crystal  system  functional  remark  result
CNH2 adsorbed on Co/Si-terminated CoSi(100)  -  optB88-vdW//rev-vdW-DF2  the same calculation in rev-vdW-DF2 missed its lab check  formation energy (against CH4(g), NH3(g) and H2(g)) 1.59 eV
interstitial chlorine in amorphous Ga2O3  where the charge -1 state is a chloride ion with Cl bound to one Ga at 2.38 Å and another at 2.54 Å, Fermi energy at the conduction band edge, relative to half a Cl2 molecule  HISS  a learned potential made the glass; not checked against measurements; one site in one model  formation energy (charge -1) -1.78 eV
Mo(CO)2 on tetragonal MoSi2(112) with Si termination  -  RPBE//rev-vdW-DF2  the same calculation in rev-vdW-DF2 missed its lab check  formation energy (against Mo(s), CH4(g), H2O(g) and H2(g)) 2.71 eV
CHCHCHCHCCHC adsorbed on Ni(111)  -  optB88-vdW//rev-vdW-DF2  the same calculation in rev-vdW-DF2 missed its lab check  formation energy (against CH4(g) and H2(g)) 7.64 eV
F on O's site in amorphous Ga-Zn oxide (Ga:Zn = 1:5)  at an O site originally bonded to Zn at 1.90 Å, Zn at 1.95 Å, Zn at 1.99 Å, Zn at 2.06 Å, Fermi level at the conduction band minimum, against ½F2 and ½O2  HISS  a learned potential made the glass; not checked against measurements; one site in one model; includes a lasting rearrangement of the glass  formation energy (charge -1) 0.19 eV
CH3CH2C(O)CCHC on Mo(110)  -  rev-vdW-DF2  this method missed its lab check  formation energy (against CH4(g), H2O(g) and H2(g)) 3.85 eV
atomic B on F-precovered Ir(211) (14.6 F/nm²)  slab area 1.09 × 10⁻¹⁴ cm² per cell  rev-vdW-DF2  this method missed its lab check on clean surfaces; the layer rearranges into a higher form than its reference, and a lower one may exist; an adsorbed state may be short-lived; the layer has a lower arrangement that the search missed  formation energy (against BH3(g) and H2(g)) -0.11 eV; change in adsorption energy from the clean surface (positive if weaker) 2.11 eV
SiI3 on Cu(111)  -  rev-vdW-DF2  this method missed its lab check; some starts fell apart, so it may be short-lived  formation energy (against HI(g), SiH4(g) and H2(g)) -3.72 eV